PW91 gives As1 Ni6 P2 in P6̄ a formation energy of -0.4 eV atom⁻¹.
HSE06 gives a sheet of Bi2Sb2S3Te3 an EA of 4.7 eV.
optB88-vdW gives 1T-TaS2 in P-3m1 a DOS near EF (about ±0.2 eV) of 0.518 states/eV per atom and a mean Fermi speed of 5.141 10⁵ m/s.
PBEsol gives the (11-20) surface of ZnGeN2 in R3m (8.0 Å film) a mean nearest-neighbor separation of 1.846 angstrom, an extent of the slab's atomic coordinates along the surface normal of 6.920 angstrom and a minimum nearest-neighbour distance of 1.744 angstrom.